{"formula": "hexagonal Hf-Mn-Bi compound Hf₆MnBi₂", "sg": "P6̄2m", "xc": "DFT (r2SCAN)", "mean Bader basin volume (Hf) [Å³]": 18.6, "mean Bader basin volume (Mn) [Å³]": 21.2, "mean Bader basin volume (Bi) [Å³]": 31.5}
{"formula": "CuMn5O12", "sg": "C2/m", "xc": "r2SCAN+U+rVV10", "mean Bader basin volume (Cu) [Å³]": 7.3, "mean Bader basin volume (Mn) [Å³]": 6.8, "mean Bader basin volume (O) [Å³]": 12.2}
{"formula": "tetragonal Ti-Mo-Al compound TiMoAl₆", "sg": "P4/mmm", "xc": "DFT (r2SCAN)", "mean Bader basin volume (Ti) [Å³]": 11.8, "mean Bader basin volume (Mo) [Å³]": 26.2, "mean Bader basin volume (Al) [Å³]": 13.9}
{"formula": "orthorhombic titanium tungsten boride (TiWB)", "sg": "Cmcm", "xc": "DFT (r2SCAN)", "mean Bader basin volume (Ti) [Å³]": 8.8, "mean Bader basin volume (W) [Å³]": 17.6, "mean Bader basin volume (B) [Å³]": 10.3}
{"formula": "Mg16PdAl12", "sg": "R3m", "xc": "DFT (r2SCAN)", "mean Bader basin volume (Mg) [Å³]": 8.0, "mean Bader basin volume (Pd) [Å³]": 29.6, "mean Bader basin volume (Al) [Å³]": 33.6}
{"formula": "La2Pd3InGe4", "sg": "P-4m2", "xc": "DFT (r2SCAN)", "mean Bader basin volume (La) [Å³]": 22.2, "mean Bader basin volume (Pd) [Å³]": 20.7, "mean Bader basin volume (In) [Å³]": 20.2, "mean Bader basin volume (Ge) [Å³]": 19.2}
{"formula": "orthorhombic C₈H₁₂S₂", "sg": "Cmce", "xc": "r2SCAN+rVV10", "mean Bader basin volume (C) [Å³]": 9.8, "mean Bader basin volume (H) [Å³]": 5.7, "mean Bader basin volume (S) [Å³]": 25.7}
{"formula": "monoclinic Ba₂B₆O₁₃H₄", "sg": "P2₁", "xc": "DFT (r2SCAN)", "mean Bader basin volume (Ba) [Å³]": 24.1, "mean Bader basin volume (H) [Å³]": 2.0, "mean Bader basin volume (B) [Å³]": 1.3, "mean Bader basin volume (O) [Å³]": 14.2}
{"formula": "rhombohedral thallium silver cobalt fluoride (Tl₂AgCo₃F₁₂)", "sg": "R3̄m", "xc": "r2SCAN+U", "mean Bader basin volume (Tl) [Å³]": 30.2, "mean Bader basin volume (Ag) [Å³]": 18.1, "mean Bader basin volume (Co) [Å³]": 7.2, "mean Bader basin volume (F) [Å³]": 13.8}
{"formula": "monoclinic Ba-Pd-Ga compound Ba₂Pd₂Ga₃", "sg": "C2/m", "xc": "DFT (r2SCAN)", "mean Bader basin volume (Ba) [Å³]": 28.3, "mean Bader basin volume (Pd) [Å³]": 23.4, "mean Bader basin volume (Ga) [Å³]": 21.3}
{"formula": "tetragonal Rh₂Ni₂GeSi", "sg": "P4mm", "xc": "DFT (r2SCAN)", "mean Bader basin volume (Ni) [Å³]": 10.6, "mean Bader basin volume (Rh) [Å³]": 15.9, "mean Bader basin volume (Ge) [Å³]": 12.2, "mean Bader basin volume (Si) [Å³]": 9.8}
{"formula": "orthorhombic Cr-Ru-Ir compound Cr₂Ru₅Ir", "sg": "Amm2", "xc": "DFT (r2SCAN)", "mean Bader basin volume (Cr) [Å³]": 9.4, "mean Bader basin volume (Ru) [Å³]": 14.5, "mean Bader basin volume (Ir) [Å³]": 16.6}
{"formula": "NiPd5", "sg": "P4/mmm", "xc": "DFT (r2SCAN)", "mean Bader basin volume (Ni) [Å³]": 10.5, "mean Bader basin volume (Pd) [Å³]": 15.1}
{"formula": "Y6Pt2C", "sg": "P21/c", "xc": "DFT (r2SCAN)", "mean Bader basin volume (Y) [Å³]": 19.9, "mean Bader basin volume (Pt) [Å³]": 41.8, "mean Bader basin volume (C) [Å³]": 19.6}
{"formula": "monoclinic Y-Fe-Al compound Y₂Fe₃Al₉", "sg": "C2/c", "xc": "DFT (r2SCAN)", "mean Bader basin volume (Y) [Å³]": 15.5, "mean Bader basin volume (Fe) [Å³]": 24.6, "mean Bader basin volume (Al) [Å³]": 13.6}
{"formula": "tetragonal tantalum iron phosphide (Ta₅Fe₄P₄)", "sg": "I4/m", "xc": "DFT (r2SCAN)", "mean Bader basin volume (Ta) [Å³]": 14.0, "mean Bader basin volume (Fe) [Å³]": 10.5, "mean Bader basin volume (P) [Å³]": 15.6}